compound & symmetry & system & functional & result \\
\hline
ZnBi2 & P-3m1 & shear strain of +3.6% between the [1-100] and [0001] directions & OFR2 & average band velocity magnitude at E_F 7.136 10⁵ m/s \\
La3AsS3 & P2_1/m & +1.6% [001] uniaxial strain, lateral dimensions fixed & r2SCAN & E_strain 2.221 meV per atom; axial stress under uniaxial loading (tensile positive) 1.496 GPa \\